Calculated properties

Formula & Space group & Case & Functional & Remark & Result \\
\hline
atomic N adsorbate on the Mo(110) slab & - & most favorable site, 1.8 N atoms nm⁻² & BEEF-vdW on rescaled rev-vdW-DF2 geometries & the same calculation in rev-vdW-DF2 missed its lab check on pure metals & adsorption energy for NH$_{3}$(g) + * → N* + 3/2 H$_{2}$(g) (negative if exothermic) -0.85 eV \\
VSi$_{2}$ & P6$_{2}$22, No. 180 & complex of one Si atom on an V site and one V vacancy & PBEsol + transition-state theory with r2SCAN vibrations & the same calculation in r2SCAN missed its lab check on diffusion in compounds; a lower path may exist & log10 of the basal-plane defect diffusion coefficient in cm²/s at 300 °C -41.3 \\
gaseous Zr(MeCp)Me(OMe)⁺ & - & singlet, cation of: methoxo(methyl)(methylcyclopentadienyl)zirconium & ωB97X-D3(BJ) & - & zero point energy (ZPE) 5.173 eV \\
clean tungsten (110) surface & - & reaction Hf(NMe2)4 → Hf(NMe2)3* + NMe2* (Hf(NMe2)4 = tetrakis(dimethylamido)hafnium) at a full inhibitor layer of methanethiol (bound by MeSH → CH3S* + ½ H2; 8.1 per nm²), in-plane cell area 1.48 nm², pressure of the gas 10 Pa & transition-state theory on rev-vdW-DF2//r2SCAN+rVV10 & not checked against measurements; from a constrained structure, not a true saddle; the final products' energy is unknown; with estimated vibrations & log10 of the site-normalized net reaction rate in s⁻¹ at 150 °C, with competing channels neglected -63.9; log10 of the site-normalized net reaction rate in s⁻¹ at 250 °C, with competing channels neglected -53.1; log10 of the site-normalized net reaction rate in s⁻¹ at 350 °C, with competing channels neglected -45.7 \\
initially clean Al(111) after adsorption of 10.9 F atoms per nm² & - & A = 0.83 nm² per surface cell & r2SCAN+rVV10 & a rebuilt layer, which a real surface needn't reach & average net charge from Bader analysis per added F atom coordinated by 2 Al and located over 0.6 Å lower than at least one of them -0.95 e; mean bond length d_F–Al of an added F atom bound to 2 Al with at least one of them over 0.6 Å higher than itself 1.838 Å \\
bond cleavage in gaseous SF$_{2}$Br⁻ yielding SF$_{2}$⁻ and a neutral Br atom & - & - & ωB97M-V//ωB97X-D3(BJ) & not checked against measurements & energy change on dissociation at 0 K 2.61 eV \\
oxygen vacancy in amorphous In–Ga–O (In:Ga = 1:2) & - & 180-atom supercell, sample 8 & HISS + transition-state theory with r2SCAN prefactors & a learned potential made the glass; not checked against measurements; corrected for the glass's own relaxation; a lower path may be missing & activation energy for defect diffusion (charge +2, 100–400 °C) 2.14 eV; log10 of the diffusion pre-exponential factor D$_{0}$ in cm²/s, charge state +2, 100 to 400 °C -0.8 \\
wurtzite ZnO & - & F–Sn defect pair (F$_{O}$–Sn$_{Zn}$), charge +1, atom: Sn with 3 O at 2.09 to 2.10 Å, part of the defect & HSE06 ΔSCF on r2SCAN geometries & such values missed their lab check, which had only other elements & Sn 3d binding energy minus that of tin substituting for zinc in charge state +2 -1.86 eV \\
α-Si3N4 & P31c & interstitial B, with the pure elements as reservoirs & HSE & a lower state may be missing; the guest may have taken a host atom's site; not checked against measurements & defect formation energy at mid-gap 5.29 eV; ground-state defect charge for E$_{F}$ − E$_{V}$ = E$_{g}$/2 1 e; defect formation energy at the valence band maximum (q = +1) 2.22 eV \\
hydroxylated β-Ga2O3(010), with 5.8 terminal OH and 5.8 bridging OH per nm² & - & Hf atom (in Cl3Hf; bonded to 3 Cl, and to 3 O of the surface) of the adsorbed product of the step O-H* + HfCl4 → O-HfCl3* + HCl, coverage 0.73 per nm² & PBEsol ΔSCF on r2SCAN+rVV10 geometries & not checked against measurements; the product may have lower forms; less sure for a transition metal in a compound & Hf 4f7/2 chemical shift referenced to the hafnium atom bonded to 4 Cl in the free HfCl$_{4}$ molecule -1.99 eV \\
N at the Σ5 (001) twist grain boundary in fcc Rh & - & interstitial, 2.77 solute atoms per nm² & r2SCAN + Landauer transport & this method missed its lab check on pure metals' clean boundaries; may not be converged & segregation-induced change in GB specific resistance 0.060 fΩ m²; Sharvin-corrected specific resistance 0.458 fΩ m²; average reflection probability R 52.1 %; area-normalized Landauer conductance 1.139 ×10¹⁵ S/m² \\
gas-phase reaction EtCpH → EtCp + H & - & EtCpH: 1-ethylcyclopentadiene & r2SCAN+rVV10//PBE0-D3(BJ) & not checked against measurements & enthalpy of reaction at 298 K 317.7 kJ/mol \\
acid dissociation [PbCl(H$_{2}$O)$_{3}$]⁺ ⇌ [PbCl(OH)(H$_{2}$O)$_{2}$] + H⁺ in water & - & - & r2SCAN-D4/SMD//B3LYP-D4 with no outer waters and a literature proton hydration energy & the same calculation in ωB97M-V/SMD missed its lab check; the method's mean absolute error on like measurements is 4.0 log units & pK_a at 25 °C 7.8 \\
amorphous In-Zn oxide (In:Zn = 1:5) & - & Zn atom (neighbours O at 1.95, 1.98, 1.99 and 2.00 Å; nearest metal Zn at 2.77 Å; 3.06 Å from the defect) at interstitial H (charge 0; as H on metal; nearest metals Zn at 1.7 Å, Zn at 1.7 Å, Zn at 2.5 Å, Zn at 2.9 Å and Zn at 3.0 Å) & r²SCAN & a learned potential made the glass; the structure isn't a minimum in HSE06; the isotropic part lacks core polarization; this form is never the stable one in HSE06 & ⁶⁷Zn isotropic hyperfine parameter A$_{iso}$ -6.2 MHz; ⁶⁷Zn hyperfine principal value (smallest in magnitude) -5.5 MHz; ⁶⁷Zn hyperfine coupling A$_{yy}$ (intermediate-magnitude principal value) -5.8 MHz; principal value of A(⁶⁷Zn) with the largest magnitude -7.3 MHz \\
amorphous In-Ga-Zn oxide (In:Ga:Zn = 2:1:3) & - & O atom (bonded to 1 In, 1 Ga and 2 Zn; 2.88 Å from the defect) at an O vacancy (charge 0; the missing O was bonded to 2 In and 2 Zn; nearest metals Zn at 1.6 Å, In at 1.7 Å, In at 2.4 Å, Zn at 2.4 Å and Zn at 3.7 Å) & LAK on r2SCAN geometries & such values missed their lab check; a learned potential made the glass & nuclear quadrupole coupling constant C_Q of ¹⁷O -3.38 MHz \\
C & Fd$\bar{3}$m, No. 227 & Al$_{i}$ migration, path: the lowest for long-range travel, charge +1 & r²SCAN & - & migration barrier 0.49 eV \\
CaGe & Cmcm & r2SCAN structure, axes c < a < b & PBEsol + Boltzmann transport with a constant mean free path & the same calculation in r2SCAN missed its lab check; the mean Hall coefficient's sign depends on the scattering that is assumed; so anisotropic that a polycrystal's value can lie far from the mean & ordinary Hall effect (OHE) coefficient in a weak a-axis magnetic field at 295 K (negative for electrons) -11.5 ×10⁻¹⁰ m³/C; ordinary Hall coefficient for B ∥ b and ω$_{cτ}$ ≪ 1 at 295 K (R$_{H}$ < 0 for electrons) 4.19 ×10⁻¹⁰ m³/C; ordinary Hall coefficient R$_{0}$ in the low-field limit (T = 295 K, H ∥ c, negative for electrons) -1.42 ×10⁻¹⁰ m³/C; ordinary R$_{H}$ at 295 K (low-field limit, directional average, negative if electron-like) -2.92 ×10⁻¹⁰ m³/C \\
clean Si(001)-(2×1) surface with one Sb substituted just below the reaction site & - & reaction SiH3CH3(g) → SiH2CH3* + H* (dissociative adsorption) at the two atoms of one dimer (bare Si and bare Si), lateral cell area of 2.36 nm² & r2SCAN+rVV10 & - & ZPE correction to the activation barrier, relative to the adsorbed state -0.02 eV; ZPE correction to the transition state energy, referenced to the separated reactants 0.01 eV; zero-point energy correction to the adsorption energy before reaction 0.03 eV; ZPE contribution to the overall reaction energy, from the separated reactants to the product 0.05 eV \\
a-In-Ga-O (cation ratio In:Ga = 3:1) & - & In atom (with a share of the trapped electrons; neighbours O at 2.11, 2.15, 2.16, 2.25 and 2.35 Å; nearest metal In at 2.72 Å; 3.14 Å from the defect) at interstitial H (charge -1; as a hydroxyl; nearest metals In at 2.6 Å, In at 2.6 Å, In at 2.6 Å, In at 2.8 Å and In at 3.1 Å) & HSE06 on r2SCAN geometries & such values missed their lab check, which had only other elements; a learned potential made the glass; it may ionize in a larger cell; metals trap two of the electrons, and in HSE06 such forms are almost never as stable as charge +1; includes a lasting rearrangement of the glass & ¹¹⁵In NQCC (C_Q) -192 MHz; quadrupolar asymmetry parameter η$_{Q}$ 0.30 \\
non-crystalline HfO$_{2}$ with 6.7 surface OH groups per square nanometer & - & reaction [C5H7O2]* + Hf(NEtMe)4 → NEtMe* + [C5H7O2]Hf(NEtMe)3* (Hf(NEtMe)4 = tetrakis(ethylmethylamido)hafnium) at a full inhibitor layer of acetylacetone (enol) (bound by Hacac + OH* → C5H7O2* + H2O; 3.3 per nm²), in-plane cell area 1.19 nm², pressure of the gas 10 Pa & transition-state theory on ωB97M-V//r2SCAN+rVV10 & not checked against measurements; a higher saddle may lie on the way; an unconfirmed saddle; crowded by its periodic images; one patch of a glass that a learned potential made; with estimated vibrations & log10 of the first-order rate constant for reaction of the adsorbed species, in s⁻¹, at 250 °C -12.4 \\
pair of neutral He and Cr atoms in vacuum & - & energies in the center-of-mass system, classical scattering by the repulsive branch of the lowest state identified & scalar-relativistic MP2 & not checked against measurements & cross section for momentum transfer at an energy of 100 eV 1.22 Å²; cross section for momentum transfer at an energy of 300 eV 0.568 Å²; cross section for momentum transfer at an energy of 1000 eV 0.219 Å²; cross section for momentum transfer at an energy of 3000 eV 0.0721 Å² \\
Si dangling bond bonded to two O atoms and one Si atom near the interface between SiO$_{2}$ and Si(111) & - & at a depth of 1.4 Å in amorphous SiO$_{2}$ from interface 1 & HSE & one site in one model; this method missed its lab check & isotropic 29Si hyperfine splitting constant of the atom bearing the most spin density, in the 0 charge state -663.7 MHz \\
zinc blende Ga0.75Sc0.25N with In on 2.08% of the cation sites & - & stress-free, one quasi-random Ga35Sc12InN48 cell & LDA & not checked against measurements & a-axis length 4.554 Å \\
a-In-Zn-O (cation ratio In:Zn = 1:2) & - & O atom (neighbours Zn at 1.91 Å (which has 3 O), Zn at 1.95 Å (4 O), Zn at 2.00 Å (4 O), Zn at 2.07 Å (5 O); 2.73 Å from the defect) at an O vacancy (charge 0; the missing O was bonded to 1 In and 3 Zn; nearest metals In at 1.9 Å, Zn at 2.0 Å, Zn at 2.5 Å, Zn at 2.6 Å and Zn at 3.3 Å) & HSE06 ΔSCF on r2SCAN geometries & not checked against measurements; a learned potential made the glass; the structure isn't a minimum in HSE06; includes a lasting rearrangement of the glass & ΔE$_{B}$(O 1s) with respect to the pristine-film O average 0.59 eV \\